Task: estimate the HSE06 result for a Si dangling bond (backed by three O) near the interface of nitrided SiO2 on Si0.75Ge0.25(110) strained to Si (6.1 Å into the amorphous SiO2 from interface 1) (remark: one site in one model; shallow levels aren't counted).
Answer: thermodynamically stable charge state for E_F at the Si0.75Ge0.25 valence band maximum 1 e and stable defect charge state at E_F = E_C of Si0.75Ge0.25 0.00 e